[DFT (PBE)] cubic Bi4GdLa3Pt4 (space group P-43m): density ρ = 10.93 g/cm^3, mean nearest-neighbor separation = 2.979 Å, lattice constant a = 6.929 Å, mean separation ⟨d⟩ between gadolinium and its 4 closest neighbors = 2.935 Å, mean separation ⟨d⟩ between lanthanum and its 4 closest neighbors = 3.023 Å
[DFT (PBEsol)] trigonal O8Sn3Ti (space group P3m1): density ρ = 2.661 g/cm^3, mean nearest-neighbor separation = 1.864 Å, lattice constant a = 6.172 Å, c = 10.06 Å, mean separation ⟨d⟩ between titanium and its 4 closest neighbors = 1.803 Å, mean separation ⟨d⟩ between tin and its 4 closest neighbors = 1.918 Å